Computed values

crystal & system & theory & remark & q(E_F = E_VBM), 4H-SiC [e] & stable charge state at the CBM of 4H-SiC [e] \\
\hline
interstitial H near the interface of SiO2 on the polar faces of 4H-SiC & 1.0 Å into the 4H-SiC from interface 1, the Si face, (0001), of 4H-SiC against SiO2, bonded to 1 C + 1 Si at charge +1, bonded to 3 Si at charge -1 & HISS & one site in one model; shallow levels aren't counted; its depth differs with its charge & 1 & -1 \\